Simulation summary

- VAl2 in I4/mmm: r²SCAN (remark: not the ground state) density of states within about 0.2 eV of the Fermi energy 0.666 states/eV per atom, average electron speed at the Fermi level 3.391 10⁵ m/s, degree of spin polarisation around EF 23.59 %, largest local spin magnetic moment μ_spin 0.757 μ_B
- ordered Si0.1Ge0.9 in Imm2: GGA-PBE V/N 23.6 Å³ per atom